{"compound": "atomic Ni adsorbed on Al/Ni-terminated NiAl(110) precovered with 4.3 Al(CH3) per nm²", "system": "in-plane cell area 0.94 nm²", "method": "RPBE//rev-vdW-DF2", "remark": "the same calculation in rev-vdW-DF2 missed its lab check on clean surfaces", "formation energy relative to Ni(s) [eV]": -0.52, "ΔE_ads relative to the clean surface (positive = weaker adsorption) [eV]": -1.38}
{"compound": "amorphous multicomponent oxide with In, Ga and Zn cations in a mole ratio of 1:3:6", "system": "O atom (bonded to 1 In and 3 Zn; 2.61 Å from the defect) at interstitial H (charge +1; as a hydroxyl; nearest metals Zn at 2.4 Å, Zn at 2.4 Å, Zn at 2.5 Å, In at 2.8 Å and Ga at 2.8 Å)", "method": "r2SCAN", "remark": "such values missed their lab check; a learned potential made the glass; includes a lasting rearrangement of the glass", "C_Q(¹⁷O) [MHz]": 2.63, "quadrupolar asymmetry parameter η_Q": 0.52}
{"compound": "SiO2(101) (α-cristobalite, single SiOH: 4.9 nm⁻²)", "system": "C atom (in C4H10GaO3; bonded to 3 H and C; one of 2 alike) of the adsorbed product of the step O-GaEt2* + O3 → O-GaEt(OOOEt)* (earlier: GaEt3 binds at O-H and loses Et as C2H6), adsorbate coverage of 0.61 per nm²", "method": "HSE06 ΔSCF on r2SCAN+rVV10 geometries", "remark": "its lab check passed, but had no case like this; the product may have lower forms", "C 1s core-level binding energy (CLBE, from the surface's pre-adsorption vacuum level, aligned to one measured peak) [eV]": 290.06}
{"compound": "reaction WCp2* + O* → W(Cp)* + cyclo[CH(O)CHCHCHCH]* on W(110)", "method": "harmonic transition-state theory on rev-vdW-DF2", "remark": "this method missed its lab check on barriers; an adsorbate's ring lies on the surface, and has nearly left its metal; the saddle is only one stage's, and another may be higher; DFT didn't follow the whole path", "log10 of the forward rate constant in s⁻¹ at 200 °C, per site at unit coverages": -12.5, "log10 of the forward rate constant in s⁻¹ at 300 °C, per site at unit coverages": -8.1, "log10 of the forward rate constant in s⁻¹ at 400 °C, per site at unit coverages": -5.0}
{"compound": "SiH4* → SiH3* + H* on Mo(321) precovered with 5.4 Si/nm²", "system": "in-plane cell area 1.11 nm²", "method": "harmonic transition-state theory on r2SCAN+rVV10//rev-vdW-DF2", "remark": "the same calculation in rev-vdW-DF2 missed its lab check on clean surfaces' barriers", "log10 of the reactive sticking coefficient at 300 °C": 0.0}
{"compound": "second activated complex in the rupture of the Si–N bond of Si(OH)3–NHSiH3 (a cluster mimicking silicon nitride) by HF2⁻ in aqueous medium", "system": "4 further explicit waters, etchant at 1 mol/L, associative path; at this point: H transfer", "method": "ωB97M-V/SMD//B3LYP-D4", "Si–N(leaving group) Wiberg bond index": 0.59, "IAO-derived charge of the silicon center [e]": 1.88, "IAO charge q(N) of the leaving atom [e]": -1.07}
{"compound": "amorphous multicomponent oxide with In, Ga and Zn cations in a mole ratio of 2:3:1", "system": "O atom (neighbours Ga at 1.90 Å (which has 3 O), In at 2.15 Å (6 O), In at 2.20 Å (5 O); 3.25 Å from the defect) at an O vacancy (charge 0; the missing O was bonded to 2 Ga and 1 Zn; nearest metals Ga at 1.6 Å, Ga at 1.7 Å, Zn at 2.7 Å, Ga at 3.4 Å and Zn at 3.5 Å)", "method": "r2SCAN", "remark": "such values missed their lab check; a learned potential made the glass", "C_Q(¹⁷O) [MHz]": 4.90, "quadrupolar asymmetry parameter η_Q": 0.41}
{"compound": "Ag diffusion along the Σ5 (001) twist grain boundary in fcc Cu", "method": "RPBE", "remark": "the same calculation in r2SCAN missed its lab check", "E_m of the substitutional Ag–Cu vacancy pair along [310] [eV]": 0.40, "E_m of the substitutional Ag–Cu vacancy pair along [-130] [eV]": 0.50, "E_m(Ag_i) along [310], interstitial or interstitialcy [eV]": 0.72, "E_m(Ag_i) along [-130], interstitial or interstitialcy [eV]": 0.70}
{"compound": "zinc-blende ZnS", "system": "N interstitial", "method": "r2SCAN", "minimum N–S interatomic distance in charge state +1 [Å]": 1.57, "minimum N–S interatomic distance in charge state 0 [Å]": 1.66, "minimum N–S interatomic distance in charge state -1 [Å]": 1.70}
{"compound": "net reaction Mo(C6H6)2(g) + 2SiH2I2(g) = MoSi2(s) + C6H6(g) + 3C2H2(g) + 4HI(g)", "method": "ωB97M-V with measured sublimation enthalpies and rev-vdW-DF2's formation energy of the solid", "remark": "this method missed its lab check", "enthalpy of reaction at 298 K [eV]": 5.17}
{"compound": "hydroxylated α-Al2O3(0001), with 5.1 terminal OH and 5.1 bridging OH per nm²", "system": "O atom (bonded to C, and to Al of the surface) of intact adsorbed acetic acid, coverage 0.73 per nm²", "method": "r2SCAN ΔSCF on r2SCAN+rVV10 geometries", "remark": "a bond of the surface opens", "O 1s core-level binding energy (CLBE, from the surface's pre-adsorption vacuum level, aligned to one measured peak) [eV]": 539.35, "O 1s binding energy shift relative to the substrate peak [eV]": 2.82, "initial-state component of the O 1s binding energy shift with respect to the substrate line [eV]": 2.25, "relaxation contribution to the O 1s chemical shift with respect to the substrate peak [eV]": 0.57}
{"compound": "beta-Ga2O3", "space_group": "C2/m", "system": "W on Ga's site, octahedral Ga site, charge +2, 1 unpaired electron, no free-carrier scattering, 1e20 defects/cm³", "method": "PBEsol (partly with r2SCAN force constants) + T-matrix and Boltzmann transport", "remark": "the same calculation in r2SCAN missed its lab check on dopants that give free carriers; the defect's scattering is probably a little low; leaves out scattering by the defect's spin or reorientation", "average phonon-defect relaxation rate 1/τ at 1.5 THz, force-constant change only [ns⁻¹]": 1.8, "average phonon-defect relaxation rate 1/τ at 2 THz, force-constant change only [ns⁻¹]": 12, "average phonon-defect relaxation rate 1/τ at 3 THz, force-constant change only [ns⁻¹]": 77, "average phonon-defect relaxation rate 1/τ at 4 THz, force-constant change only [ns⁻¹]": 62, "average phonon-defect relaxation rate 1/τ at 6 THz, force-constant change only [ns⁻¹]": 72}
{"compound": "monoclinic HfO2", "space_group": "P21/c", "system": "Si on Hf's site next to Sr on Hf's site, charge -2, atom: O with 1 Si at 1.66 Å, 1 Hf at 2.08 Å and 1 Sr at 2.41 Å, 1.7 Å from the defect", "method": "HSE06 ΔSCF on r2SCAN geometries", "remark": "such values missed their lab check", "ΔE_B(O 1s) relative to the same site in the perfect lattice [eV]": 0.10, "O 1s XPS chemical shift vs. the mean of all oxygen sites in the defect-free crystal [eV]": -0.15}
{"compound": "a shorted capacitor of tetragonal (P4mm) PbZr0.5Ti0.5O3 (001) between Ir(001) electrodes", "system": "17 cation planes thick, ending in PbO, ordered alloy, fcc Ir strained to fit the film, abrupt single-domain model, planes counted from the interface that the polarization points away from", "method": "r2SCAN+rVV10", "remark": "not checked against measurements", "Fermi-level density of states of cation layer 1 [per eV per cation]": 0.13, "Fermi-level density of states of cation layer 2 [per eV per cation]": 0.017, "Fermi-level density of states of cation layer 3 [per eV per cation]": 0.0057, "Fermi-level density of states of cation layer 4 [per eV per cation]": 0.00061, "Fermi-level density of states of cation layer 5 [per eV per cation]": 0.00028, "Fermi-level density of states of cation layer 6 [per eV per cation]": 1.7e-05}
{"compound": "bare Al(111) facet", "system": "reaction N2H4 → NH2* + NH2* (dissociative adsorption), A = 1.10 nm² per surface cell", "method": "transition-state theory on RPBE//r2SCAN+rVV10", "remark": "r2SCAN+rVV10 missed its lab check on barriers; a structure isn't fully relaxed", "log10 of the reaction rate per free site in s⁻¹ from the gas at 1 Torr and 400 °C": 0.1, "log10(k/s⁻¹) from the adsorbed state at 100 °C": 5.6, "log10(k/s⁻¹) from the adsorbed state at 200 °C": 7.1, "log10(k/s⁻¹) from the adsorbed state at 300 °C": 8.0, "log10(k/s⁻¹) from the adsorbed state at 400 °C": 8.7}
{"compound": "a Si dangling bond (backed by two Si and one O) near the interface of HfO2 on Si(001)", "system": "0.4 Å into the Si from interface 1, the upper (001) face of Si against HfO2, total charge 0, reaction: Si• + NH3 → Si-NH2 + H", "method": "r2SCAN + harmonic transition-state theory", "remark": "one path at one site in one model; the bonds that change differ from those named; the released atom ends up bonded, not free; the products have a lower arrangement; only H's modes are counted; no tunnelling; not checked against measurements", "reverse H/D kinetic isotope effect at 125 °C": 2.1, "reverse H/D kinetic isotope effect at 400 °C": 1.7}